{"formula": "Mn2InCr3Se8", "sg": "R-3m, No. 166", "xc": "DFT (r2SCAN)", "rms displacement of Mn along c at 298 K [angstrom]": 0.101, "root-mean-square displacement of manganese perpendicular to the c axis at 298 K [angstrom]": 0.100, "rms displacement of In along c at 298 K [angstrom]": 0.090, "root-mean-square displacement of indium perpendicular to the c axis at 298 K [angstrom]": 0.113, "rms displacement of Cr along c at 298 K [angstrom]": 0.088, "root-mean-square displacement of chromium perpendicular to the c axis at 298 K [angstrom]": 0.085}
{"formula": "BaY2F8", "sg": "C2/m", "case": "electrons", "xc": "r2SCAN with spin–orbit coupling", "thermoelectric power (TEP) at 300 K with doping of 1e+18 per cubic centimetre [uV/K]": -525, "thermoelectric power (TEP) at 300 K with doping of 1e+19 per cubic centimetre [uV/K]": -330, "thermoelectric power (TEP) at 300 K with doping of 1e+20 per cubic centimetre [uV/K]": -160, "thermoelectric power (TEP) at 300 K with doping of 1e+21 per cubic centimetre [uV/K]": -80}
{"formula": "Ti3VN4", "sg": "Pm-3m, No. 221", "xc": "DFT (r2SCAN)", "remark": "without LO-TO splitting", "highest-frequency Γ mode without LO–TO splitting [cm^-1]": 580}
{"formula": "Cu2BeSiSe4", "sg": "I-42m, No. 121", "xc": "r2SCAN with spin–orbit coupling", "remark": "The undoped crystal's own electrons and holes change the coefficient by 10 μV/K or more up to 10¹⁸ per cm³ at 900 K, and the second set's often at heavier doping and lower temperature too. Those values hang on the gap, and on giving electrons and holes the same relaxation time. r2SCAN usually makes a gap too narrow. HSE06 gives these bands a gap of 1.63 eV", "undoped a-axis Seebeck coefficient at 600 K [uV/K]": -399, "undoped a-axis Seebeck coefficient at 900 K [uV/K]": -294, "thermopower S (undoped, c direction, 600 K) [uV/K]": 59, "thermopower S (undoped, c direction, 900 K) [uV/K]": 81}
{"formula": "Sr2Ca2As2O", "sg": "I4/mmm, No. 139", "xc": "r2SCAN+rVV10", "average on-site IFC (Sr) [N/m]": 68, "average on-site IFC (Ca) [N/m]": 114, "average on-site IFC (As) [N/m]": 79, "average on-site IFC (O) [N/m]": 121}
{"formula": "CoAuO2", "sg": "P63/mmc", "xc": "r2SCAN+U", "phonon contribution to the Helmholtz free energy (T = 50 K) [meV atom⁻¹]": 71, "phonon contribution to the Helmholtz free energy (T = 100 K) [meV atom⁻¹]": 70, "phonon contribution to the Helmholtz free energy (T = 200 K) [meV atom⁻¹]": 61, "phonon contribution to the Helmholtz free energy (T = 298 K) [meV atom⁻¹]": 45, "phonon contribution to the Helmholtz free energy (T = 600 K) [meV atom⁻¹]": -38, "phonon contribution to the Helmholtz free energy (T = 1000 K) [meV atom⁻¹]": -204}
{"formula": "BaLaAgTe2Se", "sg": "Cmcm", "xc": "r2SCAN+rVV10", "rms displacement of Se along the a axis at 298 K [angstrom]": 0.098, "u_rms(Se) along b at 298 K [angstrom]": 0.108, "rms displacement of Se along c at 298 K [angstrom]": 0.093}
{"formula": "Rb2Te5", "sg": "C2/m, No. 12", "xc": "HSE06 with spin–orbit coupling", "σ/τ at zero doping and T = 600 K [×10¹⁸ per Ω m s]": 0.0055, "σ/τ at zero doping and T = 900 K [×10¹⁸ per Ω m s]": 0.13}
{"formula": "CsZnPO4", "sg": "Pna21", "xc": "DFT (r2SCAN)", "remark": "has imaginary modes; without LO-TO splitting", "highest-frequency Γ mode without LO–TO splitting [cm^-1]": 1138}
{"formula": "ZnTiN2", "sg": "I-42d, No. 122", "case": "p-type transport", "xc": "HSE06 with spin–orbit coupling", "peak τ-scaled power factor σS²/τ at 300 K [×10¹⁰ W/(m K² s)]": 17, "peak τ-scaled power factor σS²/τ at 600 K [×10¹⁰ W/(m K² s)]": 43, "peak τ-scaled power factor σS²/τ at 900 K [×10¹⁰ W/(m K² s)]": 57}
{"formula": "PbPtF6", "sg": "R-3m, No. 166", "case": "conduction-band electrons", "xc": "r2SCAN with spin–orbit coupling", "maximum power factor divided by relaxation time at 300 K with a Seebeck coefficient magnitude of at least 100 μV/K [×10¹⁰ W/(m K² s)]": 3.3, "maximum power factor divided by relaxation time at 600 K with a Seebeck coefficient magnitude of at least 100 μV/K [×10¹⁰ W/(m K² s)]": 14}
{"formula": "SiO2", "sg": "P6222", "case": "holes", "xc": "r2SCAN with spin–orbit coupling", "thermoelectric power (TEP) at 600 K with doping of 1e+18 per cubic centimetre [uV/K]": 851, "thermoelectric power (TEP) at 600 K with doping of 1e+19 per cubic centimetre [uV/K]": 653, "thermoelectric power (TEP) at 600 K with doping of 1e+20 per cubic centimetre [uV/K]": 455, "thermoelectric power (TEP) at 600 K with doping of 1e+21 per cubic centimetre [uV/K]": 257}